First-principles data

Y3Zn2Al7 in C2/m by HSE06 hybrid DFT -> density of states within about 0.4 eV of the Fermi level 0.294 states/eV per atom
Ca4Y3ScTe8 in R-3m, neutral Y interstitial, 32-atom cell by r2SCAN meta-GGA -> density of states within about 0.4 eV of the Fermi level 0.537 states/eV per atom